First-principles data

HfCp(NMe2)3 adsorbed on Mo(110), with half a layer of O in threefold hollows (2×1), intact molecule, surface coverage 0.89 nm^-2; rev-vdW-DF2 (remark: at best metastable, as a reacted form is lower in r2SCAN+rVV10); shortest bond from adsorbate Hf to surface O 2.19 Å
Hf(NEtMe)4 adsorbed on dried amorphous SiO2, with strained, exposed Si and 1.4 free OH per nm², intact molecule, surface coverage 0.69 nm^-2; r²SCAN+rVV10 (remark: one small patch, and a learned potential made the glass; the surface is metastable, as it has a lower form; at best metastable, as a reacted form is lower in r2SCAN+rVV10); shortest bond from adsorbate Hf to surface O 2.28 Å; shortest bond from adsorbate N to surface Si 1.88 Å; O-H(surf)···N hydrogen bond length (shortest, H···N) 1.92 Å; largest change in hafnium-nitrogen bond length on adsorption 0.297 Å; largest change in carbon-nitrogen bond length on adsorption 0.047 Å; largest change in carbon-hydrogen bond length on adsorption -0.016 Å